Computed values

Compound	Case	Theory	Remark	Result
the reaction BHCl* → BH* + Cl* on Rh(211)	-	r2SCAN+rVV10//rev-vdW-DF2	not checked against measurements; the slab's lower magnetic state isn't used	energy of reaction with all species adsorbed separately -0.86 eV
Langmuir–Hinshelwood step cyclo[CCHCHCHCHCH](a) + O(a) → cyclo[CCCHCHCHCH](a) + OH(a) over Ru(0001)	-	RPBE//rev-vdW-DF2	not checked against measurements	energy of reaction with all species adsorbed separately 0.58 eV
amorphous SiO2 with 4.1 OH/nm²	reaction O-H* + MoOCl4 → O-MoOCl3* + HCl at a full inhibitor layer of butylphosphonic acid (bound by BuPO3H2 + OH* → PC4H10O3* + H2O; 3.4 per nm²), supercell area of 1.45 nm²	optB88-vdW//r2SCAN+rVV10	not checked against measurements; one patch of a glass that a learned potential made; the slab has a lower form	overall reaction energy, separated reactants to separated products 0.85 eV
the reaction WF5* + AlH3F* → WHF5* + AlH2F* on W(110)	-	rev-vdW-DF2	this method puts whole depositions too far uphill	energy of reaction with all species adsorbed separately 0.96 eV
HCOOH* → COOH* + H* on Mo(110)	-	rev-vdW-DF2	not checked against measurements	energy of reaction with all species adsorbed separately -0.42 eV
TiSi2(131) surface step SiH2F2(ad) → SiH2F(ad) + F(ad) (Strukturbericht C54, Si/Ti-terminated, cell edges a < b < c)	-	RPBE//rev-vdW-DF2	not checked against measurements	energy of reaction with all species adsorbed separately -1.02 eV
SiBCN (amorphous, 8 at% H, model formula Si28B24N54C8H10)	reaction B-C + HF → B-F + H-C of one molecule with one B-C bond, at one 1.64 Å bond picked for a low product, with the attacked B bonded to 1 N and 2 C, and the leaving C to 2 B and 2 Si at angles of 91°, 117° and 121° to the bond	rev-vdW-DF2 on r2SCAN+rVV10 geometries	the same calculation in r2SCAN+rVV10 missed its lab check on reaction energies; the glass is a bond-switching model; this glass's gap and easiest reactions may be those of defects; the molecule splits at another bond first	energy of reaction from the separated gas molecule and glass, negative when energetically favored -2.11 eV
elementary step CO2* → CO* + O* on the Ru/Si-terminated (110) surface of RuSi in the CsCl structure type	-	RPBE//rev-vdW-DF2	not checked against measurements	energy of reaction with all species adsorbed separately -0.53 eV
*CCN → *C2 + *N on theta-CuAl2(001) (Al-terminated)	-	RPBE//rev-vdW-DF2	not checked against measurements	energy of reaction with all species adsorbed separately 0.10 eV
the reaction Nb(CH3NCH2)* → Nb* + CH3NCH2* on Si-terminated NbSi2(10-12)	-	r2SCAN+rVV10//rev-vdW-DF2	this method puts whole depositions too far uphill; the surface itself rearranges	energy of reaction with all species adsorbed separately 0.09 eV
the reaction AlH(CH3)2* + TiBr4* → AlH(CH3)2Br* + TiBr3* on Al-terminated γ-TiAl(110)	-	r2SCAN+rVV10//rev-vdW-DF2	this method puts whole depositions too far uphill; a bond is so stretched that an adsorbate may be little more than its pieces; the energy of spin polarization is rev-vdW-DF2's; the slab's lower magnetic state isn't used	energy of reaction with all species adsorbed separately 0.18 eV
the reaction AlH2Cl* → AlHCl* + H* on Ir(111)	-	r2SCAN+rVV10//rev-vdW-DF2	this method puts whole depositions too far uphill; a bond is so stretched that an adsorbate may be little more than its pieces	energy of reaction with all species adsorbed separately 0.09 eV
scission of surface-bound CoH(PF3)4 into surface-bound CoH(PF3)3 and PF3 on the Co/Si termination of CoSi(100)	-	rev-vdW-DF2	this method puts whole depositions too far uphill	energy of reaction with all species adsorbed separately -2.57 eV
clean TiN(100) surface	reaction [C4H12NSi]* + Mo(NtBu)2(NMe2)2 → NMe2* + [C4H12NSi]Mo(NtBu)2(NMe2)* (Mo(NtBu)2(NMe2)2 = bis(tert-butylimido)bis(dimethylamido)molybdenum) at a full inhibitor layer of bis(dimethylamino)dimethylsilane (bound by SiMe2(NMe2)2 → SiC4H12N* + C2H6N*; 1.1 per nm²), supercell area of 1.78 nm²	r2SCAN+rVV10	not checked against measurements; other bonds change too	ΔE_r for forming the adsorbed products from the non-interacting reactants 1.00 eV
Me-amd* + H2O* → HMe-amd* + OH* on the Cu(111) surface	HMe-amd: N,N'-dimethylacetamidine, Me-amd: N,N'-dimethylacetamidinate	RPBE//rev-vdW-DF2	not checked against measurements	energy of reaction with all species adsorbed separately 0.05 eV
amorphous Si3N4 with 4.3 NH2 and 4.3 NH per nm²	etch step (*N)3Si(NH2) + HF(g) + HF(g) → (*N)2SiF(NH2) + *NH + HF(g) (HF breaking the Si-N back bond, with a second HF as the proton's relay), at the Si that starts bonded to N at 1.72, N at 1.75, N at 1.77 and N at 1.77 Å, whose 1.77 Å bond breaks, 1.16 nm² cell	HSE06-D3(BJ)//r2SCAN+rVV10	not checked against measurements; its edge-sharing tetrahedra may be unusually reactive; one patch of a glass that a learned potential made; one site of one small amorphous model; the surface is metastable, as it has a lower form	overall reaction energy (isolated reactants to isolated products) -1.05 eV